N vacancy plus F close to the interface between Si3N4 and a polar face of GaN, depth 1.2 Å in a-Si3N4 from interface 1 with the Ga face (0001) of GaN; TASK (remark: one site in one model; a metastable level in HSE06; the same calculation in HSE06 missed its lab check); E_t − E_v (+2/+1), GaN: 2.38 eV; E_t − E_v (+1/0), GaN: 1.59 eV